Relaxed structures from a DFT study of P on In's site next to Se on P's site in InP (F-43m)

They can include metastable forms and reference structures, such as a clean host or a free molecule. Learned potentials proposed many of the starting structures, and made any amorphous part.

A periodic cell (In127P128Se, charge +1), relaxed in DD-r2SCAN (10.3% exact exchange):
256
Lattice="-11.784 11.784 11.784 11.784 -11.784 11.784 11.784 11.784 -11.784" pbc="T T T"
In 8.688 11.785 -8.688
P 7.366 7.364 -7.366
P 13.236 7.434 -7.434
P 10.31 10.333 -7.382
P 7.272 13.298 -7.272
In 5.888 5.889 -5.888
In 11.784 5.93 -5.932
In 8.841 8.836 -5.897
In 5.834 11.773 -5.834
P 7.355 4.415 -4.413
P 4.407 7.345 -4.407
P 10.31 7.368 -4.425
P 7.36 10.3 -4.417
P 4.383 13.262 -4.383
In 11.788 2.962 -2.962
In 14.725 5.897 -2.961
In 2.973 17.631 -2.973
In 5.883 2.94 -2.937
In 2.932 5.871 -2.932
In 8.834 5.89 -2.95
In 5.886 8.822 -2.941
In 11.78 8.839 -2.948
In 2.924 11.775 -2.924
In 8.834 11.775 -2.943
In 5.892 14.72 -2.933
P 7.372 1.478 -1.474
P 13.255 1.48 -1.481
P 19.166 1.474 -1.451
P 4.349 4.349 -1.453
P 10.312 4.421 -1.48
P 16.201 4.423 -1.484
P 7.34 7.335 -1.468
P 1.468 7.361 -1.468
P 13.255 7.366 -1.48
P 4.417 10.304 -1.471
P 10.304 10.303 -1.471
P 7.368 13.249 -1.469
P 1.459 13.255 -1.459
P 4.425 16.189 -1.461
P 1.501 19.091 -1.501
In 11.79 0.008 0.008
In 17.667 0.008 0.008
In 2.875 2.848 0.028
In 8.845 2.949 0
In 14.727 2.95 -0.009
In -0.008 5.901 0.008
In 5.854 5.852 0
In 11.783 5.893 -0.006
In 2.944 8.836 0.004
In 8.822 8.822 -0.005
In -0.008 11.777 0.008
In 5.89 11.778 0.001
In 2.945 14.719 0.007
In 0.012 17.651 -0.012
P 7.372 -1.475 1.478
P 13.255 -1.481 1.48
P 19.166 -1.451 1.474
P 4.436 1.46 1.46
P 10.312 1.476 1.476
P 16.195 1.476 1.476
P 1.451 4.402 1.474
P 7.362 4.416 1.471
P 13.253 4.416 1.465
P -1.476 7.373 1.476
P 4.416 7.359 1.474
P 10.306 7.361 1.467
P 1.481 10.313 1.48
P 7.362 10.304 1.472
P -1.476 13.256 1.476
P 4.423 13.251 1.478
P 1.474 16.196 1.478
P -1.46 19.132 1.46
Se -1.693 1.693 1.693
In 2.875 0.027 2.848
In -0.028 20.693 2.848
In 5.883 -2.937 2.94
In 8.845 0 2.95
In 5.896 2.948 2.949
In 11.785 2.946 2.947
In 2.948 5.887 2.943
In 8.834 5.895 2.947
In 14.717 5.892 2.936
In 11.777 8.838 2.935
In -2.947 11.783 2.947
In 8.834 11.784 2.939
In 0 14.723 2.95
In 5.889 14.73 2.95
In -2.949 17.671 2.949
In 2.937 17.685 2.94
In 11.788 -2.962 2.962
In 14.727 -0.009 2.95
In 17.637 2.96 2.961
In -2.961 5.93 2.961
In 0.009 8.841 2.95
In 5.894 8.834 2.95
In 2.962 11.779 2.962
In -0.001 3.095 3.096
P 4.349 -1.453 4.35
P 7.355 -4.413 4.415
P 10.312 -1.48 4.422
P 16.201 -1.484 4.424
P 1.451 1.474 4.402
P 7.362 1.471 4.417
P 13.253 1.465 4.416
P 4.42 4.418 4.418
P 10.304 4.415 4.415
P 16.178 4.431 4.431
P -4.431 7.39 4.431
P 1.484 7.367 4.424
P 7.369 7.371 4.429
P 13.245 7.358 4.405
P -1.465 10.314 4.416
P 4.449 10.316 4.443
P 10.306 10.309 4.412
P -4.415 13.263 4.415
P 1.48 13.255 4.422
P 7.367 13.255 4.422
P -1.471 16.206 4.417
P 4.413 16.212 4.415
P -1.514 4.512 4.512
In 5.888 -5.888 5.889
In 11.784 -5.932 5.93
In 14.725 -2.962 5.897
In 2.932 -2.932 5.872
In 8.834 -2.95 5.89
In -0.008 0.008 5.901
In 5.854 -0.001 5.852
In 11.783 -0.006 5.894
In 2.948 2.943 5.887
In 8.834 2.946 5.895
In 14.717 2.936 5.892
In -2.961 2.96 5.93
In -5.889 5.889 5.889
In 0.011 5.95 5.95
In 5.895 5.896 5.896
In 11.782 5.884 5.884
In 2.961 8.842 5.897
In 8.844 8.847 5.901
In -2.936 8.85 5.892
In -5.884 11.786 5.884
In 0.006 11.785 5.894
In 5.932 11.783 5.93
In -2.947 14.733 5.895
In 2.949 14.734 5.89
P 4.407 -4.407 7.345
P 7.34 -1.468 7.335
P 1.467 16.227 7.335
P 7.366 -7.366 7.364
P 13.236 -7.435 7.435
P 10.31 -4.425 7.368
P 1.468 -1.468 7.362
P 13.255 -1.48 7.367
P -1.476 1.476 7.373
P 4.416 1.474 7.359
P 10.306 1.467 7.361
P -4.431 4.431 7.39
P 1.484 4.423 7.367
P 7.369 4.428 7.371
P 13.245 4.405 7.358
P -7.358 7.358 7.358
P -1.478 7.4 7.401
P 4.439 7.377 7.377
P 10.314 7.362 7.362
P -4.405 10.323 7.359
P 1.48 10.312 7.367
P 7.434 10.331 7.435
P -7.362 13.253 7.362
P -1.467 13.262 7.361
P 4.425 13.258 7.368
In 8.841 -5.897 8.836
In 5.886 -2.942 8.823
In 11.78 -2.948 8.84
In 2.944 0.003 8.836
In 8.822 -0.005 8.822
In 0.009 2.95 8.841
In 5.894 2.95 8.834
In 11.777 2.935 8.838
In 2.961 5.897 8.843
In 8.844 5.901 8.847
In -5.847 8.811 8.811
In 11.87 8.783 8.783
In -8.783 11.698 8.783
In -2.935 11.791 8.838
In 2.948 11.787 8.84
In 5.897 14.727 8.836
In -2.936 5.892 8.851
In 0.009 8.86 8.86
In 5.912 8.852 8.852
In 8.936 11.811 8.909
P 10.31 -7.382 10.333
P 7.36 -4.418 10.3
P 4.417 -1.472 10.304
P 10.304 -1.471 10.303
P 1.481 1.48 10.313
P 7.362 1.471 10.304
P -1.465 4.416 10.315
P 4.449 4.443 10.316
P 10.306 4.412 10.31
P -4.405 7.358 10.323
P 1.48 7.366 10.313
P 7.434 7.434 10.331
P -7.307 10.283 10.283
P -1.471 10.325 10.325
P 4.422 10.316 10.316
P 10.599 10.361 10.361
P -10.361 12.969 10.361
In -8.783 8.783 11.698
P -11.655 11.655 11.655
In 8.688 -8.689 11.785
In 5.834 -5.834 11.773
In 2.924 -2.924 11.775
In 8.834 -2.943 11.775
In -0.008 0.008 11.778
In 5.89 0.001 11.778
In -2.947 2.946 11.783
In 8.834 2.939 11.784
In 2.962 2.962 11.779
In -5.884 5.884 11.786
In 0.006 5.893 11.785
In 5.932 5.93 11.784
In -2.935 8.838 11.791
In 2.948 8.839 11.788
In 8.936 8.909 11.812
In -5.867 11.771 11.772
P -10.361 10.36 12.969
P 7.368 -1.47 13.249
P 7.272 -7.272 13.298
P 4.383 -4.384 13.262
P 1.459 -1.459 13.255
P -1.476 1.476 13.256
P 4.423 1.478 13.251
P -4.415 4.415 13.264
P 1.48 4.421 13.256
P 7.367 4.422 13.255
P -7.362 7.362 13.254
P -1.467 7.361 13.262
P 4.425 7.368 13.258
In 5.892 -2.934 14.72
In 2.945 0.007 14.719
In 0 2.949 14.723
In 5.889 2.949 14.731
In -2.947 5.895 14.734
In 2.949 5.89 14.734
In 5.897 8.836 14.727
P 4.425 -1.461 16.189
P 1.474 1.478 16.196
P -1.471 4.416 16.206
P 4.413 4.414 16.213
P 1.467 7.335 16.227
In 2.973 -2.973 17.631
In 0.012 -0.013 17.651
In -2.949 2.948 17.672
In 2.937 2.94 17.685
P 1.501 -1.501 19.091
P -1.46 1.46 19.132
In -0.028 2.848 20.693

A periodic cell (In127P128Se, charge +2, net moment 1 μB), relaxed in r2SCAN:
256
Lattice="-11.8135 11.8135 11.8135 11.8135 -11.8135 11.8135 11.8135 11.8135 -11.8135" pbc="T T T"
In 11.759 8.924 -8.898
In 8.923 11.759 -8.898
P 7.381 7.382 -7.38
P 13.275 7.445 -7.445
P 10.345 10.345 -7.352
P 7.444 13.275 -7.445
In 5.9 5.901 -5.901
In 11.811 5.939 -5.937
In 8.847 8.848 -5.888
In 14.755 8.867 -5.91
In 5.939 11.811 -5.937
In 8.866 14.756 -5.91
P 13.287 4.456 -4.452
P 4.456 13.288 -4.452
P 7.373 4.424 -4.424
P 4.423 7.374 -4.424
P 10.338 7.383 -4.428
P 7.382 10.339 -4.428
P 13.292 10.332 -4.417
P 10.331 13.293 -4.417
In 11.817 2.969 -2.968
In 17.714 2.964 -2.957
In 8.858 5.901 -2.952
In 14.767 5.911 -2.958
In 5.9 8.858 -2.952
In 2.968 11.817 -2.968
In 5.911 14.768 -2.958
In 2.963 17.714 -2.957
In 11.811 8.856 -2.941
In 8.855 11.812 -2.941
P 13.286 1.485 -1.483
P 4.418 4.418 -1.476
P 10.343 4.434 -1.48
P 16.245 4.43 -1.476
P 7.379 7.379 -1.481
P 13.296 7.381 -1.474
P 4.433 10.343 -1.48
P 10.332 10.333 -1.472
P 1.485 13.286 -1.483
P 7.381 13.296 -1.474
P 4.429 16.246 -1.476
P 1.395 1.396 -1.227
In 5.946 0.009 0.009
In 8.874 2.954 -0.004
In 14.762 2.955 -0.003
In 0.008 5.947 0.009
In 5.906 5.907 0.002
In 11.818 5.906 0
In 2.954 8.875 -0.004
In 8.855 8.856 0.001
In 5.906 11.819 0
In 11.808 11.809 0.005
In 2.954 14.762 -0.003
In 3 3.001 0.094
P 0.186 0.187 0.187
P 1.395 -1.227 1.396
P -1.227 1.396 1.396
P 13.286 -1.483 1.485
P 4.482 1.494 1.494
P 10.341 1.47 1.47
P 16.239 1.475 1.475
P 7.395 4.435 1.467
P 13.293 4.431 1.478
P 1.494 4.482 1.494
P 4.434 7.395 1.467
P 10.341 7.385 1.473
P 1.47 10.342 1.47
P 7.384 10.342 1.473
P -1.483 13.286 1.485
P 4.43 13.294 1.478
P 1.474 16.239 1.475
In 11.819 2.944 2.944
In 17.732 2.941 2.941
In 8.869 5.909 2.945
In 14.779 5.901 2.95
In 5.908 8.87 2.945
In 11.822 8.856 2.945
In 2.943 11.82 2.944
In 8.856 11.823 2.945
In 5.901 14.779 2.95
In 2.94 17.732 2.941
In 11.817 -2.968 2.969
In 17.714 -2.957 2.964
In 8.874 -0.004 2.954
In 14.762 -0.003 2.955
In 3 0.094 3.001
In 0.094 3.001 3.001
In 5.95 2.981 2.981
In 2.98 5.95 2.981
In -0.004 8.875 2.954
In -2.968 11.817 2.969
In -0.004 14.762 2.955
In -2.958 17.714 2.964
P 7.373 -4.424 4.424
P 4.418 -1.476 4.418
P 10.343 -1.48 4.434
P 16.245 -1.476 4.43
P 7.395 1.467 4.435
P 13.293 1.478 4.431
P -1.476 4.418 4.418
P 4.436 4.436 4.436
P 10.333 4.414 4.414
P 16.26 4.42 4.42
P -4.425 7.374 4.424
P 1.466 7.395 4.435
P 7.375 7.375 4.413
P 13.296 7.381 4.429
P -1.481 10.343 4.434
P 4.414 10.334 4.414
P 10.335 10.335 4.417
P 1.477 13.294 4.431
P 7.38 13.297 4.429
P -1.477 16.246 4.43
P 4.419 16.261 4.42
P 13.287 -4.452 4.457
P 1.494 1.494 4.482
P -4.453 13.288 4.457
In 5.9 -5.901 5.901
In 11.811 -5.937 5.939
In 8.858 -2.953 5.901
In 14.767 -2.958 5.911
In 0.008 0.009 5.947
In 5.906 0.002 5.907
In 11.818 0 5.906
In 8.869 2.945 5.909
In 14.779 2.95 5.901
In -5.901 5.901 5.901
In 0.001 5.907 5.907
In 5.912 5.912 5.912
In 11.823 5.876 5.876
In -2.953 8.858 5.901
In 2.944 8.87 5.909
In 8.852 8.853 5.869
In -5.938 11.811 5.939
In -0.001 11.819 5.906
In 5.875 11.823 5.876
In 11.809 11.81 5.881
In -2.958 14.768 5.911
In 2.949 14.779 5.901
In 2.98 2.981 5.95
P 10.3 7.336 7.336
P 7.335 10.3 7.336
P 7.381 -7.38 7.382
P 13.275 -7.445 7.445
P 4.423 -4.424 7.374
P 10.338 -4.428 7.383
P 7.379 -1.481 7.38
P 13.296 -1.474 7.381
P 4.434 1.467 7.395
P 10.341 1.473 7.385
P -4.425 4.424 7.374
P 1.466 4.435 7.395
P 7.375 4.413 7.375
P 13.296 4.429 7.381
P -7.381 7.382 7.382
P -1.481 7.379 7.38
P 4.412 7.375 7.375
P -4.429 10.339 7.383
P 1.472 10.342 7.385
P 13.274 10.339 7.385
P -7.446 13.276 7.445
P -1.474 13.296 7.381
P 4.428 13.297 7.381
P 10.339 13.274 7.385
In 11.842 8.745 8.745
In 8.745 11.843 8.745
In 8.847 -5.888 8.848
In -5.889 8.848 8.848
In 11.759 -8.898 8.924
In 14.756 -5.91 8.867
In 5.9 -2.953 8.858
In 11.811 -2.942 8.856
In 2.954 -0.004 8.875
In 8.855 0.001 8.856
In 5.908 2.945 8.87
In 11.822 2.945 8.856
In -0.004 2.954 8.875
In -2.953 5.901 8.858
In 2.944 5.909 8.87
In 8.852 5.869 8.853
In 0.001 8.856 8.856
In 5.868 8.853 8.853
In -8.898 11.759 8.924
In -2.942 11.812 8.856
In 2.944 11.823 8.856
In -5.911 14.756 8.867
P 10.345 -7.352 10.345
P 7.382 -4.428 10.339
P 13.292 -4.417 10.332
P 4.433 -1.48 10.343
P 10.332 -1.472 10.333
P 1.47 1.47 10.342
P 7.384 1.473 10.342
P -1.481 4.434 10.343
P 4.414 4.414 10.334
P 10.335 4.417 10.335
P 7.335 7.336 10.3
P -4.429 7.383 10.339
P 1.472 7.385 10.342
P 13.274 7.385 10.339
P -7.352 10.345 10.345
P -1.473 10.333 10.333
P 4.417 10.335 10.335
Se 10.29 10.291 10.291
P -4.418 13.293 10.332
P 7.384 13.274 10.339
In 8.923 -8.898 11.759
In 5.939 -5.937 11.812
In 2.968 -2.968 11.817
In 8.855 -2.942 11.812
In 5.906 0 11.819
In 11.808 0.005 11.809
In 2.943 2.944 11.82
In 8.856 2.945 11.823
In -2.968 2.969 11.817
In -5.938 5.939 11.812
In -0.001 5.906 11.819
In 5.875 5.876 11.824
In 11.809 5.881 11.81
In 8.745 8.745 11.843
In -8.898 8.924 11.759
In -2.942 8.856 11.812
In 2.944 8.856 11.823
In 0.004 11.809 11.809
In 5.881 11.81 11.81
P 7.444 -7.445 13.276
P 4.456 -4.452 13.288
P 10.331 -4.417 13.293
P 1.485 -1.483 13.286
P 7.381 -1.474 13.296
P -1.483 1.485 13.286
P 4.43 1.478 13.294
P 1.477 4.431 13.294
P 7.38 4.429 13.297
P -4.453 4.456 13.288
P -7.446 7.445 13.276
P -1.474 7.381 13.296
P 4.428 7.381 13.297
P 10.339 7.385 13.274
P -4.418 10.332 13.293
P 7.384 10.339 13.274
In 8.866 -5.91 14.756
In 5.911 -2.958 14.768
In 2.954 -0.003 14.762
In 5.901 2.95 14.779
In -0.004 2.955 14.762
In -2.958 5.911 14.768
In 2.949 5.901 14.779
In -5.911 8.867 14.756
P 4.429 -1.476 16.246
P 1.474 1.475 16.239
P -1.477 4.43 16.246
P 4.419 4.42 16.261
In 2.963 -2.957 17.714
In 2.94 2.941 17.732
In -2.958 2.964 17.714

A periodic cell (In127P128Se, charge +1), relaxed in r2SCAN:
256
Lattice="-11.8135 11.8135 11.8135 11.8135 -11.8135 11.8135 11.8135 11.8135 -11.8135" pbc="T T T"
In 8.709 11.815 -8.709
P 13.27 7.453 -7.453
P 7.384 7.382 -7.384
P 10.336 10.359 -7.4
P 7.289 13.332 -7.29
In 5.903 5.904 -5.903
In 11.814 5.945 -5.947
In 8.863 8.858 -5.912
In 5.849 11.802 -5.849
P 7.374 4.426 -4.424
P 4.418 7.363 -4.418
P 10.336 7.387 -4.436
P 7.379 10.326 -4.428
P 4.394 13.295 -4.394
In 11.818 2.969 -2.969
In 8.856 5.905 -2.957
In 14.762 5.912 -2.969
In 11.81 8.862 -2.955
In 8.856 11.804 -2.95
In 2.98 17.675 -2.98
In 5.897 2.947 -2.945
In 2.939 5.886 -2.939
In 5.901 8.844 -2.949
In 2.931 11.805 -2.931
In 5.906 14.757 -2.94
P 7.391 1.482 -1.478
P 13.288 1.484 -1.485
P 19.214 1.477 -1.455
P 4.36 4.36 -1.456
P 10.338 4.432 -1.483
P 16.242 4.434 -1.487
P 1.472 7.38 -1.472
P 7.359 7.353 -1.471
P 13.289 7.385 -1.484
P 4.429 10.33 -1.475
P 10.33 10.328 -1.474
P 1.463 13.288 -1.463
P 7.386 13.282 -1.473
P 4.436 16.23 -1.465
P 1.504 19.14 -1.504
In 11.82 0.008 0.008
In 17.711 0.008 0.008
In 2.882 2.855 0.028
In 8.867 2.957 0
In 14.764 2.957 -0.009
In -0.008 5.916 0.008
In 5.868 5.866 0
In 11.813 5.908 -0.006
In 8.844 8.844 -0.004
In 2.952 8.858 0.004
In -0.008 11.807 0.008
In 5.905 11.807 0.001
In 2.953 14.756 0.007
In 0.012 17.695 -0.012
P 7.391 -1.479 1.482
P 13.288 -1.485 1.484
P 19.214 -1.455 1.478
P 4.448 1.464 1.464
P 10.338 1.48 1.48
P 16.235 1.479 1.479
P 1.455 4.413 1.478
P 7.38 4.428 1.475
P 13.286 4.427 1.469
P -1.48 7.392 1.479
P 4.427 7.377 1.478
P 10.332 7.379 1.471
P 1.485 10.339 1.484
P 7.381 10.33 1.475
P -1.48 13.289 1.48
P 4.434 13.284 1.482
P 1.478 16.236 1.482
P -1.464 19.179 1.464
Se -1.691 1.691 1.691
In 5.897 -2.945 2.948
In 2.882 0.028 2.855
In 14.754 5.907 2.944
In 11.806 8.86 2.943
In 8.856 11.813 2.946
In 2.944 17.729 2.948
In -0.028 20.745 2.855
In 11.818 -2.969 2.969
In 8.867 0 2.957
In 14.764 -0.009 2.957
In 5.912 2.956 2.956
In 11.815 2.953 2.954
In 17.681 2.968 2.968
In -2.968 5.946 2.968
In 2.955 5.901 2.95
In 8.857 5.91 2.954
In 0.009 8.863 2.957
In 5.908 8.856 2.957
In -2.954 11.812 2.954
In 2.969 11.809 2.969
In 0 14.76 2.957
In 5.903 14.767 2.957
In -2.957 17.715 2.956
In -0.002 3.104 3.104
P 7.374 -4.424 4.426
P 4.36 -1.457 4.361
P 10.338 -1.484 4.433
P 16.242 -1.488 4.435
P 1.455 1.477 4.413
P 7.38 1.475 4.428
P 13.286 1.469 4.427
P 4.431 4.429 4.43
P 10.33 4.426 4.426
P 16.218 4.442 4.443
P -4.443 7.409 4.443
P 1.487 7.385 4.435
P 7.388 7.389 4.44
P 13.278 7.377 4.416
P -1.469 10.34 4.427
P 10.331 10.335 4.423
P -4.426 13.297 4.426
P 1.483 13.289 4.433
P 7.386 13.288 4.433
P -1.475 16.246 4.428
P 4.424 16.253 4.426
P -1.519 4.524 4.524
P 4.46 10.342 4.455
In 5.903 -5.903 5.904
In 11.814 -5.947 5.945
In 8.856 -2.957 5.905
In 14.762 -2.969 5.912
In 2.939 -2.94 5.886
In -0.008 0.008 5.916
In 5.868 0 5.867
In 11.813 -0.006 5.908
In 2.955 2.95 5.901
In 14.754 2.943 5.907
In -2.968 2.968 5.946
In 8.857 2.954 5.91
In -5.904 5.904 5.904
In 5.91 5.91 5.911
In 11.811 5.898 5.899
In -2.944 8.873 5.907
In 2.969 8.864 5.912
In 8.866 8.869 5.916
In -5.899 11.816 5.898
In 0.006 11.814 5.908
In 5.947 11.813 5.945
In -2.954 14.77 5.91
In 2.957 14.771 5.905
In 0.011 5.964 5.965
P 7.384 -7.384 7.382
P 4.418 -4.418 7.364
P 10.336 -4.436 7.387
P 1.472 -1.472 7.38
P 7.359 -1.471 7.353
P 13.289 -1.484 7.385
P -1.48 1.479 7.392
P 4.427 1.478 7.378
P 10.332 1.471 7.379
P -4.443 4.442 7.409
P 1.487 4.434 7.385
P 7.388 4.439 7.39
P 13.278 4.416 7.377
P -7.377 7.376 7.377
P -1.482 7.419 7.419
P 4.45 7.395 7.395
P 10.34 7.379 7.38
P -4.416 10.349 7.377
P 1.483 10.338 7.385
P -7.38 13.287 7.379
P -1.471 13.295 7.379
P 4.436 13.291 7.387
P 1.471 16.268 7.353
P 13.27 -7.453 7.453
P 7.453 10.357 7.453
In 5.901 -2.949 8.845
In 8.844 -0.005 8.844
In -5.862 8.833 8.833
In 11.899 8.805 8.805
In -8.805 11.728 8.805
In 8.863 -5.912 8.858
In 11.81 -2.955 8.862
In 2.952 0.003 8.859
In 11.806 2.943 8.861
In 0.009 2.957 8.863
In 5.908 2.957 8.857
In -2.944 5.907 8.873
In 2.969 5.912 8.865
In 8.866 5.916 8.869
In 0.009 8.882 8.882
In 5.927 8.874 8.874
In -2.943 11.82 8.861
In 2.955 11.817 8.862
In 8.958 11.841 8.931
In 5.912 14.763 8.858
P 7.379 -4.429 10.326
P 4.429 -1.476 10.33
P 10.33 -1.475 10.328
P 1.485 1.484 10.339
P 7.381 1.475 10.33
P -1.469 4.427 10.34
P 10.331 4.423 10.335
P 4.46 4.454 10.342
P -4.416 7.377 10.349
P 1.483 7.385 10.338
P -7.326 10.309 10.309
P 4.433 10.342 10.342
P 10.336 -7.4 10.359
P 7.453 7.453 10.357
P -1.475 10.35 10.351
P 10.625 10.387 10.387
P -10.387 13.002 10.387
In -8.805 8.805 11.728
P -11.687 11.687 11.687
In 8.709 -8.71 11.815
In 5.849 -5.849 11.802
In 8.856 -2.951 11.804
In 2.931 -2.931 11.805
In -0.008 0.008 11.807
In 5.905 0.001 11.808
In 8.856 2.946 11.814
In -2.954 2.953 11.812
In 2.969 2.969 11.809
In -5.899 5.898 11.816
In 0.006 5.908 11.814
In 5.947 5.945 11.813
In -2.943 8.86 11.821
In 2.955 8.862 11.817
In 8.958 8.931 11.841
In -5.881 11.801 11.801
P -10.387 10.387 13.002
P 7.289 -7.29 13.332
P 4.394 -4.395 13.295
P 1.463 -1.463 13.288
P 7.386 -1.473 13.282
P -1.48 1.48 13.289
P 4.434 1.481 13.284
P -4.426 4.426 13.297
P 1.483 4.432 13.289
P 7.386 4.433 13.288
P -7.38 7.379 13.287
P -1.471 7.379 13.295
P 4.436 7.387 13.291
In 5.906 -2.941 14.757
In 2.953 0.007 14.756
In 0 2.957 14.76
In 5.903 2.957 14.768
In -2.954 5.91 14.77
In 2.957 5.905 14.771
In 5.912 8.858 14.764
P 4.436 -1.465 16.23
P 1.478 1.482 16.236
P -1.475 4.428 16.247
P 4.424 4.426 16.253
P 1.471 7.353 16.268
In 2.98 -2.98 17.675
In 0.012 -0.013 17.695
In 2.944 2.947 17.73
In -2.957 2.956 17.715
P 1.504 -1.504 19.14
P -1.464 1.464 19.179
In -0.028 2.855 20.745
